Calculated properties

A free-standing 2D crystal of Bi3SbTe6 (space group Cm) (2 layers) was studied in rVV10 (remark: doubtful), where its CBM depth below vacuum equals 4.76 eV.
Within PBE+D3, ordered In0.8Al0.2P (100) (space group Imm2) (6.2 Å film) is found to have a CBM depth below vacuum of 4.50 eV.
Within SCAN, the (010) surface of Na2Zn2S3 (space group P21/c) (3.5 Å film) is found to have a CBM depth below vacuum of 1.86 eV.
A film, in (11-20) orientation, of ordered Ba0.5Sr0.5O (about 8 Å thick ({110} on the underlying cubic axes), with Pb for the outermost Ba) was studied in PBEsol, where its CBM depth below vacuum equals 1.40 eV.
In2AlSb3 (100) (space group I-4m2) (4.5 Å film) was studied in PBEsol, where its CBM depth below vacuum equals 3.84 eV.
Within PBEsol, the (010) surface of In2GaAl2P5 (space group Cm) (4.0 Å film) is found to have a CBM depth below vacuum of 3.63 eV.
SnGe2 (11-20) (space group P3m1) (4.3 Å film, hydrogen-capped) was studied in PBEsol, where its CBM depth below vacuum equals 3.30 eV.
In the lab, TlI (Cmcm) shows an electron affinity of 3 eV (p-type). Within LDA, a free-standing 2D crystal of thallous iodide (TlI) (space group Cmcm) (2 layers) is found to have a CBM depth below vacuum of 2.94 eV.
Within PBEsol, a (001)-oriented surface of wulfenite (lead(II) molybdate) (12.0 Å film) is found to have a CBM depth below vacuum of 4.49 eV.
Within HSE06, the (11-20) surface of Al2NP (space group P3m1) (3.5 Å film) is found to have a CBM depth below vacuum of 2.79 eV.
The (100) surface of SiSn (space group Imm2) (4.2 Å film, hydrogen-capped) was studied in LDA, where its CBM depth below vacuum equals 3.14 eV.
A sheet of Mo4TeSeS6 was studied in LDA (remark: doubtful), where its CBM depth below vacuum equals 4.11 eV.
Within r²SCAN, the (11-20) surface of LaAlH6 (space group R-3m) (12.9 Å film) is found to have a CBM depth below vacuum of 2.89 eV.
Within LDA, a free-standing 2D crystal of GeBi2S2Te2 (space group R3m) (1 layer) (remark: doubtful) is found to have a CBM depth below vacuum of 5.33 eV.
BaHgO2 (11-20) (space group R-3m) (6.3 Å film) was studied in PBEsol+D3(BJ), where its CBM depth below vacuum equals 1.41 eV.
Within PBE, the (110) surface of zinc-blende TiC (space group F-43m) (11.6 Å film) is found to have a CBM depth below vacuum of 2.98 eV.